First-principles data

| Compound | Symmetry | Theory | Net magnetic moment [μB/atom] |
|---|---|---|---|
| TiN | #221 | r2SCAN | 0.15 |
| Li3TeF | #221 | r2SCAN | 0.00 |
| Mn3CrO8 | #164 | r²SCAN+rVV10 | 0.08 |
| LaMnAsSe | #129 | r2SCAN | 0.00 |
| SbCl3F6 | #2 | r²SCAN+D4 | 0.00 |
| LiBO2 | #33 | PBE | 0.00 |
| LaMn2N2 | #139 | r2SCAN | 0.00 |
| MgTiV2N4 | Pmma | r2SCAN | 0.00 |
| Ca3GaAs3 | Cmce | r²SCAN+rVV10 | 0.00 |
| CuMoF8 | #119 | r²SCAN+U | 0.00 |
| Li2CuPO4 | #31 | r2SCAN | 0.00 |
| CoMnF6 | #13 | r²SCAN+U | 0.00 |
| V5O4(PO4)2 | #2 | r2SCAN | 0.00 |
| Ag5(PO4)Te | #129 | r²SCAN+rVV10 | 0.00 |
| Zr2Mo3Al | #194 | r2SCAN | 0.00 |
| NaCu4Sb2 | #166 | r2SCAN | 0.00 |
| CaO6 | I-42d | r2SCAN | 0.00 |
| PbNiSi2O6 | C2/c | r²SCAN+U | 0.00 |
| Cs2HfAl2As4 | #132 | r²SCAN+rVV10 | 0.00 |
| P2O2F4 | #11 | r²SCAN+rVV10 | 0.00 |
| Ca5Mn3Tc8O24 | R3 | r2SCAN | 0.38 |
| Si3As2P | Amm2 | r2SCAN | 0.00 |
| LaMn2AsF4 | #47 | r²SCAN+U | 0.00 |
| Ti2ReNi | Fm-3m | r2SCAN | 0.00 |
| Mn2FeCl6 | #136 | r²SCAN+U | 0.00 |
| Cs2SbBrCl4 | #107 | r²SCAN+rVV10 | 0.00 |
| Mn3Si3B2O12 | #230 | r²SCAN+U | 0.00 |
| LiCuTe | #186 | r²SCAN+rVV10 | 0.00 |
| BiOF | Imm2 | PBE | 0.00 |
| LuPtIn | #216 | r2SCAN | 0.00 |
| wurtzite-derived Mg2SbN3 | - | r²SCANh | 0.00 |
| SrLaBiCl2 | #156 | r2SCAN | 0.00 |